Calculated properties

compound	symmetry	system	functional	remark	substitution energy [eV]
MnP-type WP	Pnma	Br substituting for P, 1 in 16	PBEsol	-	3.83
Tl₃Sr₅	Fmmm	tin substituting for thallium (SnTl) (10-fold site), substituted fraction x = 1/12	BEEF-vdW	doubtful: it includes the strain energy of another functional's geometry	-0.80
GaNb₃C₂	P6₃/mmc	hafnium substituting for niobium (HfNb) (3-fold site), substituted fraction x = 1/24	PBEsol	-	-0.41
AlGa₃As₂Sb₂	P1	germanium substituting for gallium (GeGa) (site 2 of 3), substituted fraction x = 1/12	r2SCAN	-	1.25
MnCs₃O₃	P1	rubidium substituting for cesium (RbCs) (5-fold site), substituted fraction x = 1/12	r2SCAN	-	0.03
Sc8C5	C2/m	Zr substituting for Sc (site 2 of 3), 1 in 16	r2SCAN	-	-0.16
SC16 GaAs	-	platinum substituting for gallium (PtGa), substituted fraction x = 1/32	optB88-vdW	doubtful: it includes the strain energy of another functional's geometry	0.88
Sc12ZrIn3	P4/mmm	Sn substituting for In (site 2 of 2), 1 in 6	PBEsol	-	-0.65
Sc2CdSe4	I41/amd	Pb substituting for Sc, 1 in 8	PBEsol	-	4.00
FeSeS	P2₁/c	phosphorus substituting for sulfur (PS), substituted fraction x = 1/8	PBEsol	-	0.35
PdNiGe	P4/nmm	Pt substituting for Ni, 1 in 8	r2SCAN	-	-0.01
Al₃Ga₄As₄Sb₃	P1	carbon substituting for arsenic (CAs) (site 3 of 4), substituted fraction x = 1/8	r2SCAN+D3(BJ)+SOC	doubtful: it includes the strain energy of another functional's geometry	2.52
Ru₂MoZr₃Si₃	Cm	tantalum substituting for zirconium (TaZr) (site 1 of 2), substituted fraction x = 1/9	LDA	doubtful: it includes the strain energy of another functional's geometry	0.71
TiGa2F8	C2/m	Pb substituting for Ga, 1 in 6	r2SCAN	-	1.35
GaNiMgSr	R3m	zirconium substituting for strontium (ZrSr), substituted fraction x = 1/8	PBEsol	-	0.54
S	P3₂	magnesium at a substitutional site (MgS) (site 1 of 2), substituted fraction x = 1/27	HSE06+D3(BJ)	-	-1.13
AlB₃P₄	R3m	sulfur substituting for phosphorus (SP) (site 3 of 4), substituted fraction x = 1/16	mBEEF	doubtful: it includes the strain energy of another functional's geometry	-0.23
Y4SnBi2	I-42d	In substituting for Sn, 1 in 4	HSE06	-	0.71
Na₂FrSbS₄	I4̄2m	tin substituting for antimony (SnSb), substituted fraction x = 1/4	BEEF-vdW	doubtful: it includes the strain energy of another functional's geometry	0.53
InZn₂PN₄	Pmn2₁	mercury substituting for indium (HgIn), substituted fraction x = 1/4	LDA	doubtful: it includes the strain energy of another functional's geometry	3.05
Cu₅CoY₆	C2/m	gold substituting for copper (AuCu) (site 2 of 3), substituted fraction x = 1/10	r2SCAN	-	-1.31
ε-Al₈Fe₅	-	molybdenum substituting for aluminum (MoAl) (12-fold site), substituted fraction x = 1/16	PBEsol	-	1.63
ZrI₂Cl	Ama2	tantalum substituting for zirconium (TaZr), substituted fraction x = 1/8	rVV10	-	2.73
TiV5Sn2	P-4m2	Ta substituting for Ti, 1 in 4	PBEsol	-	0.39
kesterite ZnCu₂GeTe₄	-	sodium substituting for copper (NaCu) (site 2 of 2), substituted fraction x = 1/8	HSE06	-	-0.60
Sc₇BCl₁₂	R3̄	titanium substituting for scandium (TiSc) (next to 6 Cl), substituted fraction x = 1/14	r2SCAN	doubtful: the cells may be in different spin or electronic states, so their differences needn't come from the stated change	0.98
Ru₂ZrBa₃O₉	P6₃/mmc	phosphorus substituting for oxygen (PO) (next to 2 Ru), substituted fraction x = 1/18	HSE06	doubtful: the cells may differ in a second way, such as a distortion that only some of them made, so their differences needn't come from the stated change	3.86
KTaO3	Pm-3m	Pd substituting for Ta, 1 in 7	PBEsol	doubtful	10.65
NbFeBa₂O₆	P4/mmm	tantalum substituting for niobium (TaNb), substituted fraction x = 1/4	PBEsol	not the ground state	-0.64
AlScLa₂O₆	P2₁/c	calcium substituting for scandium (CaSc), substituted fraction x = 1/4	r2SCAN	-	5.09
Mg2CdSe3	Cc	As substituting for Se (site 2 of 3), 1 in 18	r2SCAN+rVV10	doubtful: it includes the strain energy of another functional's geometry	2.91
β-In₂S₃	-	germanium substituting for indium (GeIn) (site 1 of 3), substituted fraction x = 1/16	PBEsol	-	1.28